MFM capacitor at V = 0 (film: Pca21 ZrO₂ (001), both electrodes: TiN (111) with Ti termination), 8 cation planes thick, rock-salt TiN strained to fit the film, abrupt single-domain model, polarization counted from cubic fluorite, with 1/2 O removed for each outermost cation at its top interface, polarized toward the top interface, at the interface that the polarization points toward by r2SCAN+rVV10 (remark: not checked against measurements; the film reconstructed here) -> density of atomic contacts across the interface between film-side O and electrode-side Ti 11.3 per nm², min. contact length (film O to electrode Ti) 2.06 Å, average contact length d_avg from oxygen in the film to titanium in the electrode 2.17 Å, density of atomic contacts across the interface between film-side Zr and electrode-side Ti 27.5 per nm², min. contact length (film Zr to electrode Ti) 2.86 Å, average contact length d_avg from zirconium in the film to titanium in the electrode 3.28 Å